Within HSE06+D3, Sr2(CO3)(OH)2 [Cmcm] is found to have a magnetic moment of 0.0 μB/atom.
PdNiEr$_3$ [#146] was studied in r²SCAN (remark: 4f moments left out), where its magnetic moment equals 0.0 μB/atom.
Al$_2$TiGe [#63] was studied in r²SCAN, where its magnetic moment equals 0.0 μB/atom.
Mg$_{27}$Te$_{23}$S$_4$ [#216] was studied in r²SCAN+rVV10, where its magnetic moment equals 0.0 μB/atom.